Simulation summary

Task: estimate the DFT-r2SCAN result for the (001) surface plane of WNiSi (tungsten nickel silicide) (Pnma, no. 62) (6.9-Å-thick slab).
Answer: surface energy 2.77 J/m²

Q: What does DFT-r2SCAN give for a (110) slab of Rb-Bi compound Rb3Bi (film thickness ~10 Å)?
A: The electron affinity is 2.46 eV.

Task: estimate the mBEEF result for the (11-20) surface plane of Sr-Co-Ni compound SrCoNi2 (R-3m, no. 166) (8.0-Å-thick slab).
Answer: work function 3.39 eV

Q: What does WC give for GeMg2Se4 (Fd-3m, no. 227) (remark: doubtful: it includes the strain energy of another functional's geometry)?
A: The formation energy is -0.74 eV per atom.

Q: What does PET-OMat-S (machine-learned potential) give for Mn substituting for Cu (site 1 of 2) in Cu3PS4 (Pmn21) (1 in 12)?
A: The substitution energy is 0.13 eV.

Task: estimate the LDA+U result for Pd substituting for Y in YVO4 (I41/amd) (1 in 8).
Answer: net spin moment of the cell 1 μB and largest spin moment on one atom 0.556 μB

Q: What does DFT-r2SCAN give for a Zn atom occupying a Pt lattice site (Zn(Pt)) in Cu3Au-type MnPt3 (1 in every 24 substituted)?
A: The density of states within about 0.4 eV of the Fermi level is 0.638 states/eV per atom, the spin polarisation near the Fermi level is 12.66 % and the largest spin moment on one atom is 4.126 μB.

Task: estimate the DFT-PBEsol result for the neutral Cu vacancy (V(Cu)) in CuGeIrS4 (Imma, no. 74) (28 atoms per supercell, pure elements as reference).
Answer: formation energy 1.10 eV